DFT results

amorphous InGaZnO4, O atom (bonded to 2 In and 1 Zn; 2.87 Å from the defect) at interstitial H (charge -1; as H on metal; nearest metals Zn at 1.8 Å, In at 1.8 Å, In at 2.6 Å, In at 3.2 Å and Ga at 3.3 Å) / LAK on r²SCAN geometries (remark: such values missed their lab check; a learned potential made the glass; usually not the lowest form at this charge; includes a lasting rearrangement of the glass) / C_Q(¹⁷O) 3.64 MHz